Computed values

Within rev-vdW-DF2, the reaction Al(N(CH3)2)(CH3)2* → Al(N(CH3)2)(CH3)* + CH3* on Mo(111) (remark: this method missed its lab check; the saddle has no imaginary mode on a rigid slab) is found to have an activation barrier from the adsorbed reactant of 0.46 eV and an energy of the transition state relative to the gas-phase reactant of -3.10 eV.
the reaction C2H4* → 2 CH2* on Ir(211) was studied in optB88-vdW//rev-vdW-DF2 (remark: the same calculation in rev-vdW-DF2 missed its lab check), where its activation barrier from the adsorbed reactant equals 1.08 eV and its energy of the transition state relative to the gas-phase reactant equals -0.86 eV.